AcCdSbO in P4/nmm
functional: HSE06
calculated energy gap: 1.23 eV

MgVO3 in Pnma
functional: HSE06
calculated energy gap: 1.98 eV

Pd5CdSe in P4/mmm
functional: HSE06
calculated energy gap: 0.00 eV

C20H10F10 in P-1
functional: HSE06
calculated energy gap: 2.37 eV

CsH3As4O12 in P1
functional: HSE06
calculated energy gap: 5.11 eV

Rb2MnU3O11 in R-3c
functional: r²SCAN+U
calculated energy gap: 1.90 eV

Ti2TaO6 in P42nm
functional: HSE06
calculated energy gap: 1.52 eV

TlSnBr3 in R3c
functional: HSE06
calculated energy gap: 3.37 eV